crystal	space group	system	method	remark	result	experiment
HoNb3O6 (holmium niobium oxide)	P6_322	temperature: 300	Boltzmann equation in the hybrid HSE06	-	average lattice thermal conductivity at 300 K from the Boltzmann transport equation (HSE06) 27.93 W/m·K; lowest principal lattice thermal conductivity κ_lat at T = 300 K with the HSE06 hybrid functional 10.9 W/m·K; ratio of the largest to the smallest principal lattice thermal conductivity at 300 K calculated with the HSE06 hybrid functional 3.3; mean relative phonon linewidth at 300 K (HSE06) 0.5 %; relative weight of the Wigner coherence term in κ_lat at 300 K (BTE with the HSE06 hybrid functional) 1.62 %	-
Y4O4S3	Amm2	temperature: 300	Boltzmann equation in the hybrid HSE06	-	average lattice thermal conductivity at 300 K from the Boltzmann transport equation (HSE06) 6.54 W/m·K; lowest principal lattice thermal conductivity (LTC) at 300 K from an HSE06 phonon BTE calculation 3.51 W/m·K; max-to-min anisotropy ratio of the phonon thermal conductivity at 300 K from HSE06 BTE calculations 2.55; average phonon linewidth as a percentage of frequency at 300 K from a BTE calculation at the HSE06 level 1.59 %; relative weight of the Wigner coherence term in κ_lat at 300 K (BTE with the HSE06 hybrid functional) 4.27 %	-
RbCrV3O8 (rubidium chromium vanadium oxide)	Cm	temperature: 300	Boltzmann equation in the hybrid HSE06	without scattering by spins, k-mesh untested	average lattice thermal conductivity at 300 K from the Boltzmann transport equation (HSE06) 7.76 W/m·K; lowest principal lattice thermal conductivity (LTC) at 300 K from an HSE06 phonon BTE calculation 4.29 W/m·K; max-to-min anisotropy ratio of the phonon thermal conductivity at 300 K from HSE06 BTE calculations 3.22	-
zinc selenide	-	temperature: 300	Boltzmann equation in the hybrid HSE06	-	average lattice thermal conductivity at 300 K from the Boltzmann transport equation (HSE06) 19.20 W/m·K; lowest principal lattice thermal conductivity (LTC) at 300 K from an HSE06 phonon BTE calculation 19.20 W/m·K; max-to-min anisotropy ratio of the phonon thermal conductivity at 300 K from HSE06 BTE calculations 1.00; average phonon linewidth as a percentage of frequency at 300 K from a BTE calculation at the HSE06 level 0.92 %; relative weight of the Wigner coherence term in κ_lat at 300 K (BTE with the HSE06 hybrid functional) 0.90 %	thermal conductivity = 18 W/(m K) (300 K, CVD material)
KCoMn2O6 (potassium cobalt manganese oxide)	P-31m	temperature: 300	Boltzmann equation in the hybrid HSE06	without scattering by spins	average lattice thermal conductivity at 300 K from the Boltzmann transport equation (HSE06) 25.88 W/m·K; lowest principal lattice thermal conductivity (LTC) at 300 K from an HSE06 phonon BTE calculation 1.99 W/m·K; max-to-min anisotropy ratio of the phonon thermal conductivity at 300 K from HSE06 BTE calculations 19.05	-
GePS	Pnma	temperature: 300	Boltzmann equation in the hybrid HSE06	-	average lattice thermal conductivity at 300 K from the Boltzmann transport equation (HSE06) 13.16 W/m·K; lowest principal lattice thermal conductivity κ_lat at T = 300 K with the HSE06 hybrid functional 4.31 W/m·K; ratio of the largest to the smallest principal lattice thermal conductivity at 300 K calculated with the HSE06 hybrid functional 6.8; mean relative phonon linewidth at 300 K (HSE06) 0.6 %; relative weight of the Wigner coherence term in κ_lat at 300 K (BTE with the HSE06 hybrid functional) 0.95 %	-
Tm3Ca2As3TeS	Cm	temperature: 300	Boltzmann equation in the hybrid HSE06	-	average lattice thermal conductivity at 300 K from the Boltzmann transport equation (HSE06) 4.13 W/m·K; lowest principal lattice thermal conductivity (LTC) at 300 K from an HSE06 phonon BTE calculation 2.85 W/m·K; max-to-min anisotropy ratio of the phonon thermal conductivity at 300 K from HSE06 BTE calculations 2.06; average phonon linewidth as a percentage of frequency at 300 K from a BTE calculation at the HSE06 level 1.41 %; relative weight of the Wigner coherence term in κ_lat at 300 K (BTE with the HSE06 hybrid functional) 3.36 %	-
YbLa4Si3O13	P6_3	temperature: 300	Boltzmann equation in the hybrid HSE06	-	average lattice thermal conductivity at 300 K from the Boltzmann transport equation (HSE06) 1.43 W/m·K; lowest principal lattice thermal conductivity (LTC) at 300 K from an HSE06 phonon BTE calculation 1.30 W/m·K; max-to-min anisotropy ratio of the phonon thermal conductivity at 300 K from HSE06 BTE calculations 1.30; mean relative phonon linewidth at 300 K (HSE06) 3.8 %; relative weight of the Wigner coherence term in κ_lat at 300 K (BTE with the HSE06 hybrid functional) 35.06 %	-
Ga2CdGeAs4	I-42m	temperature: 300	Boltzmann equation in the hybrid HSE06	-	average lattice thermal conductivity at 300 K from the Boltzmann transport equation (HSE06) 13.99 W/m·K; lowest principal lattice thermal conductivity (LTC) at 300 K from an HSE06 phonon BTE calculation 13.41 W/m·K; max-to-min anisotropy ratio of the phonon thermal conductivity at 300 K from HSE06 BTE calculations 1.06; average phonon linewidth as a percentage of frequency at 300 K from a BTE calculation at the HSE06 level 0.77 %; relative weight of the Wigner coherence term in κ_lat at 300 K (BTE with the HSE06 hybrid functional) 0.83 %	-
Zn2AlTaN4 (zinc aluminum tantalum nitride)	I-4	temperature: 300	Boltzmann equation in the hybrid HSE06	-	average lattice thermal conductivity at 300 K from the Boltzmann transport equation (HSE06) 44.41 W/m·K; lowest principal lattice thermal conductivity (LTC) at 300 K from an HSE06 phonon BTE calculation 44.04 W/m·K; max-to-min anisotropy ratio of the phonon thermal conductivity at 300 K from HSE06 BTE calculations 1.02; average phonon linewidth as a percentage of frequency at 300 K from a BTE calculation at the HSE06 level 0.94 %; relative weight of the Wigner coherence term in κ_lat at 300 K (BTE with the HSE06 hybrid functional) 0.25 %	-
NbV3O8 (niobium vanadium oxide)	Cm	temperature: 300	Boltzmann equation in the hybrid HSE06	without scattering by spins	average lattice thermal conductivity at 300 K from the Boltzmann transport equation (HSE06) 6.81 W/m·K; lowest principal lattice thermal conductivity (LTC) at 300 K from an HSE06 phonon BTE calculation 5.01 W/m·K; max-to-min anisotropy ratio of the phonon thermal conductivity at 300 K from HSE06 BTE calculations 1.90	-
SrPbHf2O6 (strontium lead hafnium oxide)	Pmn2_1	temperature: 300	Boltzmann equation in the hybrid HSE06	-	average lattice thermal conductivity at 300 K from the Boltzmann transport equation (HSE06) 1.58 W/m·K; lowest principal lattice thermal conductivity (LTC) at 300 K from an HSE06 phonon BTE calculation 1.42 W/m·K; max-to-min anisotropy ratio of the phonon thermal conductivity at 300 K from HSE06 BTE calculations 1.21; mean relative phonon linewidth at 300 K (HSE06) 5.6 %; relative weight of the Wigner coherence term in κ_lat at 300 K (BTE with the HSE06 hybrid functional) 36.95 %	-